DFT results

When Al self-diffusion along the Σ13 (510)[001] symmetric tilt grain boundary in fcc Al is calculated with DFT (r2SCAN) (remark: this method missed its lab check), the migration activation energy of Al monovacancies along [001] is 0.26 eV, the migration activation energy of Al monovacancies along [1-50] is 0.89 eV, the migration energy of the Al self-interstitial atom (SIA) in the [001] direction is 0.01 eV and the migration energy of the Al self-interstitial atom (SIA) in the [1-50] direction is 0.99 eV. We ran RPBE on Al self-diffusion along the coherent interface of Al(111) with Ti-terminated TiN(111) (1:1 heterointerface supercell, azimuthal angle 0°, misfit strain of -5.6% and -5.6% accommodated in TiN) (remark: the same calculation in r2SCAN missed its lab check; an idealized interface) and found that its migration activation energy of Al monovacancies along [-101] is 0.61 eV and its migration activation energy of Al monovacancies along [1-21] is 0.61 eV. When Al self-diffusion along the coincidence interface of Al(111) with Al2-terminated α-Al2O3(0001) (3:1 heterointerface supercell, azimuthal angle 30°, misfit strain of 2.8% and 2.8% accommodated in Al<sub>2</sub>O<sub>3</sub>) is calculated with DFT (r2SCAN) (remark: this method missed its lab check; an idealized interface; the interface's composition is only metastable; a lower structure of the clean boundary exists), the migration activation energy of Al monovacancies along [-101] is 0.55 eV, the migration activation energy of Al monovacancies along [1-21] is 0.55 eV, the migration energy of the Al self-interstitial atom (SIA) in the [-101] direction is 0.31 eV and the migration energy of the Al self-interstitial atom (SIA) in the [1-21] direction is 0.31 eV.